Calculated properties

Ag5Pb2O6 (space group P-31m), neutral Ag on the Pb site (AgPb), 26-site supercell, all Δμ = 0 relative to the elemental phases by SCAN (remark: doubtful: it includes the strain energy of another functional's geometry) => E_form 3.28 eV
L12 AlFe3, neutral Fe on the Al site (FeAl), 32-site supercell, μ_Fe at the Fe-rich limit by PBEsol => E_form 1.05 eV